Calculated properties

With r²SCAN, we obtain for BaCdPH (No. 186) a static dielectric constant of 14.